r2SCAN meta-GGA gives a CaAgAsO$_4$(1 1 2) slab [Cmcm] an ionization potential of 5.84 eV.
r2SCAN meta-GGA predicts that a Cs$_2$CaCl$_4$(0 1 0) slab [Pnma] has an ionization potential of 6.95 eV.
r2SCAN meta-GGA predicts that a MgAl$_6$SiAs$_8$(0 1 0) slab [Pmn2$_1$] has an ionization potential of 5.51 eV.
r2SCAN meta-GGA gives a Sc$_4$N$_3$H$_3$(0001) slab [P$\bar{3}$m1] an ionization potential of 5.62 eV.
r2SCAN meta-GGA gives a TiSnO$_3$(0001) slab [R$\bar{3}$] an ionization potential of 5.14 eV.
r2SCAN meta-GGA predicts that a SrPd$_3$O$_6$(0 2 1) slab [Cmmm] has an ionization potential of 4.92 eV.
r2SCAN+rVV10 predicts that a Na$_2$MgSnS$_4$(1 1 1) slab [P2/m] has an ionization potential of 5.70 eV.
r2SCAN meta-GGA gives a NaScTiO$_4$(0 0 1) slab [Pnma] an ionization potential of 6.32 eV.
DFT (PBEsol) predicts that a sodium metagermanate(1 0 0) slab [Cmc2$_1$] has an ionization potential of 4.89 eV.
r2SCAN meta-GGA predicts that a Ba$_2$BiRuO$_6$(10$\bar{1}$0) slab [P6$_3$/mmc] has an ionization potential of 3.94 eV.
r2SCAN+rVV10 gives the (110) surface of gamma-CuBr [F-43m] an ionization potential of 5.22 eV.
r2SCAN meta-GGA predicts that the (101) surface of SrMg2AlN3 [Pnnm] has an ionization potential of 3.58 eV.
DFT (PBEsol) gives a Mg$_2$MnTiN$_4$(1 1 1) slab [P2/m] an ionization potential of 4.14 eV.
r2SCAN meta-GGA predicts that a SmEr$_3$S$_6$(3 0 $\bar{1}$) slab [P2$_1$/m] (remark: 4f levels left out) has an ionization potential of 6.36 eV.
r2SCAN meta-GGA gives the (10-10) surface of La3NiInS7 [P63] an ionization potential of 5.52 eV.
r2SCAN meta-GGA gives the (001) surface of LiAuO2 [P42/mmc] an ionization potential of 3.54 eV.
r2SCAN meta-GGA gives the (100) surface of Cu2CdGeTe2S2 [C2] an ionization potential of 4.89 eV.
r2SCAN meta-GGA gives a Mg$_4$GeS$_2$(3 1 0) slab [Fd$\bar{3}$m] an ionization potential of 4.45 eV.
r2SCAN+rVV10 predicts that a HgInAsSe(11$\bar{2}$0) slab [R3m] has an ionization potential of 5.38 eV.
r2SCAN meta-GGA gives a 4H-aluminium nitride(11$\bar{2}$0) slab an ionization potential of 5.83 eV.
r2SCAN meta-GGA gives a Na$_3$Be$_2$ZnP$_3$(0001) slab [P$\bar{6}$2m] an ionization potential of 1.83 eV.
r2SCAN+rVV10 gives the (11-20) surface of CdIn4P4S [R3m] an ionization potential of 5.49 eV.
r2SCAN+rVV10 gives an Ag$_2$HgSI$_2$(3 1 0) slab [Cmc2$_1$] an ionization potential of 6.14 eV.
r2SCAN meta-GGA gives a GeSiB$_5$(1 0 0) slab [P2$_1$/c] an ionization potential of 4.78 eV.
r2SCAN+rVV10 gives a Cu$_3$BSe$_3$(0 2 1) slab [Pnma] an ionization potential of 4.93 eV.
r2SCAN+rVV10 predicts that a CuInSi$_2$P$_4$(1 0 2) slab [I$\bar{4}$2m] has an ionization potential of 5.07 eV.
r2SCAN meta-GGA predicts that a chalcopyrite copper aluminium disulphide(1 1 0) slab has an ionization potential of 5.65 eV.
r2SCAN meta-GGA gives a zinc orthosilicate-I(21$\bar{3}$1) slab an ionization potential of 6.68 eV.
r2SCAN meta-GGA gives a Zn$_4$PSe$_2$I(1 0 1) slab [I$\bar{4}$2m] an ionization potential of 5.94 eV.
r2SCAN meta-GGA predicts that a zinc tantalate(0001) slab [P$\bar{3}$] has an ionization potential of 7.85 eV.
r2SCAN+rVV10 predicts that an In$_2$GaTe$_3$(0001) slab [P$\bar{3}$m1] has an ionization potential of 5.01 eV.
r2SCAN meta-GGA predicts that an YInAl$_2$O$_6$(0 1 0) slab [Pmn2$_1$] has an ionization potential of 6.98 eV.